Simulation summary

Ti6NbMoCo4 in I4/mmm
functional: DFT-PBEsol
longitudinal wave velocity of the polycrystalline aggregate: 5.945 km s⁻¹
transverse acoustic velocity v<sub>T</sub> in polycrystalline form: 2.702 km s⁻¹
Debye temperature Θ<sub>D</sub> from the average sound velocity: 378.5 K

Ca<sub>3</sub>Hf<sub>2</sub>TaN<sub>6</sub> in C2/m, No. 12
functional: DFT-HSE06
remark: doubtful: it includes the strain energy of another functional's geometry
ΔE<sub>f</sub>: -1.5 eV atom⁻¹

TaCo<sub>2</sub>Al in Fm-3m, No. 225, Sb atom occupying a Co lattice site, 1/16 substitution
functional: DFT-HSE06
substitutional energy: 3.1 eV

tetragonal dichromium boride (100) surface, film 7.6 angstroms in thickness
functional: DFT-r2SCAN
remark: doubtful
WF: 3.8 eV
measured: Cr2B (Fddd): work function = 2.46 eV (extrapolated to 0 K from linear high-temperature dependence)

SnGe<sub>3</sub>O<sub>8</sub> in Cmmm, No. 65, P atom occupying an O lattice site (site 1 of 3), 1/16 substitution
functional: DFT-PBEsol
remark: doubtful: the cell isn't fully relaxed
calculated largest spacing between adjacent energy levels near the Fermi level: 0.328 eV
calculated HOMO-LUMO gap: 0.000 eV

SnZrBr<sub>6</sub> in C2/m, No. 12, sheet, 1L
functional: HISS+SOC
CBM depth below vacuum: 4.1 eV

Ag<sub>3</sub>CuCo<sub>2</sub>Sn<sub>2</sub> in R-3m, No. 166
functional: DFT-HSE06
density of states N(E) averaged over approximately E<sub>F</sub> ± 0.4 eV: 0.228 states/eV per atom

Sn<sub>4</sub>SiCGe<sub>4</sub> in P1, No. 1
functional: PET-MAD-S 1.6 (machine-learned potential)
longitudinal wave velocity of the polycrystalline aggregate: 4.652 km s⁻¹
transverse acoustic velocity v<sub>T</sub> in polycrystalline form: 2.669 km s⁻¹
Debye temperature Θ<sub>D</sub> from the average sound velocity: 306.2 K

AgAlO<sub>2</sub> (silver aluminum oxide), (100) film, approximately 11 Å thick, with Na on the outermost Ag sites
functional: DFT-HSE06
calculated energy gap: 2.2 eV

Mn5Si3-type Y<sub>5</sub>Si<sub>3</sub>, Cd atom occupying a Si lattice site, with 8.33% cadmium
functional: r2SCAN-L
density of states N(E) averaged over approximately E<sub>F</sub> ± 0.4 eV: 0.672 states/eV per atom

ScAgAs2 in P4/nmm, (101) surface, 10.7 Å film
functional: DFT (LDA)
remark: doubtful: it includes the strain energy of another functional's geometry
E<sub>surf</sub>: 1.2 J m⁻²

VSe<sub>2</sub>H in R3m, No. 160, sheet, 3-layer
functional: HSE06+D3(BJ)
calculated energy gap: 1.5 eV

HfTiSi, (101) film, film thickness ~10 Å, plane indexed on the ordered lattice, Zr replacing the outermost Ti atoms
functional: DFT-PBEsol
average nearest-neighbour interatomic distance: 2.653 Å
z<sub>max</sub> − z<sub>min</sub> of the atomic positions: 8.965 Å
substituent–host nearest-neighbor distance in the film: 2.690 Å

Ni4SnGeS8 in F-43m
functional: r2SCAN+rVV10
density of states N(E) averaged over approximately E<sub>F</sub> ± 0.4 eV: 0.711 states/eV per atom
mixing enthalpy with respect to Fd-3m Ni<sub>2</sub>GeS<sub>4</sub> and Fd-3m Ni<sub>2</sub>SnS<sub>4</sub>: 6.597 meV per atom

monoclinic hafnium dioxide (110) surface in P2<sub>1</sub>/c, No. 14, film 10.8 angstroms in thickness
functional: TM
E<sub>vac</sub> − E<sub>VBM</sub>: 5.9 eV

MgCd<sub>2</sub>O<sub>3</sub> (100) surface in Cmc2<sub>1</sub>, No. 36, film 10.5 angstroms in thickness
functional: DFT-HSE06
average nearest-neighbour interatomic distance: 2.024 Å
film thickness (nucleus to nucleus): 8.503 Å
shortest nearest-neighbor distance: 1.947 Å